First-principles data

compound, case, method, remark, energy above the polar Pca2_1 film [meV per formula unit]
"HfO2 in the tetragonal P42/nmc structure with Sc replacing 6.25% of the cations, charge-balanced by vacancies on 1.56% of the O sites", "polar-phase (111) in-plane lattice, ε∥ = -1%, this phase in its lowest-energy epitaxial orientation, single quasirandom Hf30Sc2O63 supercell", HSE06 on r2SCAN+rVV10 geometries, "the same calculation in r2SCAN+rVV10 missed its lab check; the tetragonal cell is distorted, and is tetragonal only on average", 33.4